The band of the antisymmetric deformation of CH3 bonded to N (mixed with the umbrella of CH3 bonded to N; the lower in wavenumber of 2 such; 3 modes per cell) at the reacting site after the step Si-H* + Hf(NEtMe)4 → Si-Hf(NEtMe)3* + HNEtMe on Si(111), with one H on each top Si atom (1.2 nm² cell) was studied in PBEsol (remark: the product may have lower forms), where its harmonic wavenumber (intensity-weighted mean) equals 1367 cm-1.